{"formula": "ZrTaCSn", "sg": "P-3m1", "case": "O atom occupying a C lattice site (next to 6 Zr), substituted fraction x = 1/8", "xc": "HSE", "density of states within about 0.4 eV of the Fermi level [states/eV per atom]": 0.335}
{"formula": "Ni2MoGe3", "sg": "Pmc2_1", "case": "Al atom occupying a Ge lattice site (next to 4 Mo and 2 Ni), substituted fraction x = 1/12", "xc": "r²SCAN+SOC", "density of states within about 0.4 eV of the Fermi level [states/eV per atom]": 0.312}
{"formula": "Y4SbAsSe2", "sg": "P2/m", "case": "Ge atom occupying an As lattice site, substituted fraction x = 1/4", "xc": "LDA", "density of states within about 0.4 eV of the Fermi level [states/eV per atom]": 0.343}
{"formula": "Co5Pt3Ge4", "sg": "Pm", "xc": "GGA-PBEsol", "density of states within about 0.4 eV of the Fermi level [states/eV per atom]": 0.762, "spin polarisation near the Fermi level [%]": -36.18, "largest spin moment on one atom [μB]": 0.960}
{"formula": "Mg2FeCo3", "sg": "R-3m", "case": "neutral Co on the Fe site, 24-atom supercell", "xc": "r²SCAN+rVV10", "density of states within about 0.4 eV of the Fermi level [states/eV per atom]": 0.633, "spin polarisation near the Fermi level [%]": -50.22, "net spin moment of the cell [μB]": 28.27, "largest spin moment on one atom [μB]": 2.840}
{"formula": "Ta4CN", "sg": "C2/m", "case": "neutral N on the C site, 36-atom supercell", "xc": "GGA-PBEsol", "density of states within about 0.4 eV of the Fermi level [states/eV per atom]": 0.376}
{"formula": "Ru2Co2CuAl5", "sg": "P4/mmm", "case": "neutral Ru on the Al site (next to 6 Al, 4 Cu and 4 Ru), 40-atom supercell", "xc": "LDA", "density of states within about 0.4 eV of the Fermi level [states/eV per atom]": 0.559}
{"formula": "HfSeTe", "sg": "Cm", "case": "neutral Hf on the Te site (site 3 of 3), 27-atom supercell", "xc": "HSE06+D3(BJ)", "density of states within about 0.4 eV of the Fermi level [states/eV per atom]": 0.356}
{"formula": "TiCoSi", "sg": "P-62m", "case": "Mn atom occupying a Ti lattice site, Mn doping level: 11.1%", "xc": "HSE", "density of states within about 0.4 eV of the Fermi level [states/eV per atom]": 0.307, "spin polarisation near the Fermi level [%]": -8.31, "net spin moment of the cell [μB]": 15.43, "largest spin moment on one atom [μB]": 4.012}
{"formula": "TiV5CrMo", "sg": "Immm", "xc": "TM", "density of states within about 0.4 eV of the Fermi level [states/eV per atom]": 1.469}
{"formula": "SrRh2Zn2", "sg": "Fmmm", "xc": "HISS", "density of states within about 0.4 eV of the Fermi level [states/eV per atom]": 0.313}
{"formula": "Ba2PdZn3Ga4", "sg": "P-4m2", "case": "neutral Ba-site vacancy, 30-atom supercell", "xc": "HSE03", "density of states within about 0.4 eV of the Fermi level [states/eV per atom]": 0.395}